Calculations on LaAlO₃ (space group #74) with DFT-PBEsol (remark: doubtful: it includes the strain energy of another functional's geometry) yield a relative energy vs. the I4/mcm polymorph of -0.20 meV per atom. Calculations on TlAlF₄ (space group #15) with DFT-PBEsol yield a relative energy vs. the I4/mcm polymorph of -2.83 meV per atom. Calculations on B2 InTe with revPBE (remark: doubtful: it includes the strain energy of another functional's geometry) yield a relative energy vs. the I4/mcm polymorph of 218.8 meV per atom. With DFT-PBE, we obtain for hexagonal YAlO₃ (remark: doubtful) a relative energy vs. the I4/mcm polymorph of 24.91 meV per atom. With PET-OMAD-S (machine-learned potential), we obtain for TlSe (space group #225) a relative energy vs. the I4/mcm polymorph of -7.89 meV per atom. Calculations on fluorite-type Al2Cu (space group Fm-3m) with DFT-r2SCAN (remark: doubtful: it includes the strain energy of another functional's geometry) yield a relative energy vs. the I4/mcm polymorph of -49.89 meV per atom.